According to PET-OMat-S (machine-learned potential), CsCl-type TaW has an E_f of -0.1 eV per atom.